Simulation summary

With r²SCAN+rVV10, we obtain for an W(110) substrate with a pseudomorphic Mo coating (remark: this method missed its lab check on wetting) a formation energy per atom of monolayer 1 relative to the unstrained bulk metal (negative = wetting) of -0.21 eV, a layer 2 addition energy per atom, relative to the equilibrium bulk metal of -0.02 eV, a layer 3 addition energy per atom, relative to the equilibrium bulk metal of -0.02 eV, a surface energy change Δγ at 1 ML, with the film metal referenced to its bulk of -0.48 J m⁻², a binding energy per atom of the first monolayer relative to free atoms (positive = bound) of 6.20 eV and a ΔE_bury per atom (first ML beneath one substrate layer) of 0.19 eV.